Simulation summary

Within GGA-PBEsol, elpasolite InNaCs₂Cl₆ is found to have a volume per atom of 29 Å³/atom.